DFT results

amorphous SiO2 with 4.1 OH per nm², band of the O-H stretch of hydrogen-bonded OH bonded to Si (the lower in wavenumber of 2 such; one mode per cell) at the reacting site after the step O-SiHCl2* + H2O → O-SiHCl(OH)* + HCl (earlier: SiHCl3 binds at O-H and loses Cl as HCl), 1.5 nm² cell by GGA-PBEsol (remark: such values missed their lab check in r2SCAN+rVV10; one small patch, and a learned potential made the glass; the product may have lower forms) -> vibrational frequency in the harmonic approximation 2822 1/cm
SiH3SiH2 adsorbed on Mo(321) by rev-vdW-DF2 (remark: this method missed its lab check; an adsorbate has partly split; some starts fell apart, so it may be short-lived) -> formation energy (reference species: SiH4(g), H2(g)) -3.36 eV
GaN (gallium nitride) (space group P6_3mc), wurtzite-type, uniaxial tension along [2-1-10] superimposed on a constant 4 GPa hydrostatic pressure, other stresses relaxed, stress and strain excluding the hydrostatic preload by GGA-PBEsol (remark: not checked against measurements) -> ideal tensile strength (ITS, first local maximum in true stress) 36.6 GPa, engineering strain at the peak of the tensile stress–strain curve 22.5 %
subsurface interstitial S under the Al/Ir-terminated IrAl(110) surface, 2.0 S atoms/nm², most stable site 2.15 to 4.3 Å deep by rev-vdW-DF2 (remark: a whole plane shifted sideways, so it may depend on the slab's size) -> frozen-host frequency of the lowest-lying of the three vibrational modes of the sulfur atom 345 1/cm, vibrational wavenumber of S in the frozen host (intermediate mode of three) 420 1/cm, highest of the three vibrational frequencies of S (host atoms fixed) 465 1/cm
pristine anatase TiO2(101), surface O atom (bonded to Ti, and to Mo of the adsorbate; 0.3 Å above the adsorbate-free surface's top heavy atom) beside reacted MoF6 (split into F5Mo (on O and Ti) and F (on Ti)), coverage = 0.86/nm2 by r2SCAN+rVV10 (remark: other products may be lower) -> oxygen–titanium bond length 2.11 Å, length of the O-Mo bond to the adsorbed species 1.73 Å
a single Sb adatom on monolayer MoS2, unreacted with the surface by HSE06+D3(BJ)//r2SCAN+rVV10 (remark: the same calculation in r2SCAN+rVV10 missed its lab check) -> energy required to remove the adatom from the surface to vacuum as a free atom 0.49 eV
gas-phase reaction Al(C2H5)2(CH3O) → AlH(C2H5)(CH3O) + C2H4 by r2SCAN+rVV10//PBE0-D3(BJ) (remark: the same calculation in ωB97M-V missed its lab check) -> reaction enthalpy at 298 K 127.9 kJ/mol
amorphous multicomponent oxide with In, Ga and Zn cations in a mole ratio of 1:3:6, Zn atom (bonded to 3 O; 2.79 Å from the defect) at interstitial H (charge +1; as a hydroxyl; nearest metals Ga at 2.4 Å, Zn at 2.6 Å, Zn at 2.7 Å, Zn at 2.8 Å and Ga at 3.2 Å) by r2SCAN meta-GGA (remark: not checked against measurements; a learned potential made the glass; without the cell's charged background, about 0.2 eV higher per unit of positive charge; with the core hole its sign may differ) -> initial-state Zn 1s core-level binding energy shift relative to the Zn average in the defect-free film 0.69 eV, defect-induced initial-state shift in the Zn 1s binding energy of the same atom 0.41 eV
gas-phase ion-pair formation e⁻ + SnCl(OMe) → Sn(OMe)⁺ + Cl⁻ + e⁻ by PBE0-D3(BJ)//ωB97X-D3(BJ) (remark: not checked against measurements) -> thermochemical reaction threshold ΔE(0 K) 7.10 eV
bare Si(100), with buckled dimers (p(2×2)), C atom (bonded to 3 H and O) of intact adsorbed MeOH, coverage 0.85 per nm² by HSE06 ΔSCF on r2SCAN+rVV10 geometries (remark: not checked against measurements; less sure, as electrons probably drifted into a level that the hole pulls down) -> C 1s CLS (reference: C bonded to 3 H and O in gas-phase MeOH) -0.14 eV
an isolated pair of neutral In and Ba atoms, lowest electronic state found, relative to the separate atoms by scalar-relativistic Hartree-Fock (remark: not checked against measurements) -> potential energy of interaction with the atoms 0.35 Å apart 9825.2 eV, potential energy of interaction with the atoms 0.4 Å apart 6883.5 eV, potential energy of interaction with the atoms 0.45 Å apart 4959.2 eV, potential energy of interaction with the atoms 0.5 Å apart 3660.9 eV, potential energy of interaction with the atoms 0.6 Å apart 2050.9 eV, potential energy of interaction with the atoms 0.7 Å apart 1218.4 eV
reaction Ru(chd)(CO)3* → Ru(cyclo[CH2CHCHCHCHCH])(CO)3* + H* on Ru(0001) precovered with 7.5 NH per nm², 1.59 nm² cell, chd: 1,3-cyclohexadiene by rev-vdW-DF2 (remark: a lower path, on which other bonds change too, may exist) -> C–H distance in the transition state, breaking bond 1.43 Å, abs(ν_imag) at the TS, rigid slab 662 1/cm, net adsorbate charge at the transition state from Bader analysis -1.37 e, ΔE_ZPE‡ for the forward reaction -0.21 eV